Mg2Cd2Te3Se in P-4m2 by r²SCAN+rVV10 → net moment 0.00 μB per atom
Ga2TeSe2 in Cc by r²SCAN → net moment 0.00 μB per atom
hexagonal Sr₅Al₅Si (strontium aluminum silicide) in P-6m2, #187 by r²SCAN → net moment 0.00 μB per atom
GdRuSb2 in P4/nmm by r²SCAN → net moment 0.00 μB per atom
AgCoF6 in P-1 by B3LYP (remark: the magnetic order is undecided) → net moment 0.00 μB per atom
NaAl6Sb7Te8Cl24 in P1 by r²SCAN+rVV10 → net moment 0.00 μB per atom
monoclinic Cu₂CdIn₂Se₅ (copper cadmium indium selenide) in Cm, #8 by HSE06 → net moment 0.00 μB per atom
orthorhombic LiClO₄ (lithium perchlorate) in Cmcm, #63 by r²SCAN+rVV10 → net moment 0.00 μB per atom
V5Ru2Os in I4/mmm by r²SCAN+rVV10 → net moment 0.00 μB per atom
orthorhombic Sr₃AsP in Pnma, #62 by r²SCAN → net moment 0.00 μB per atom
CrMoF6 in R-3 by r²SCAN+U → net moment 0.00 μB per atom
orthorhombic LaFe₂Al₁₀ intermetallic in Cmcm, #63 by r²SCAN → net moment 0.00 μB per atom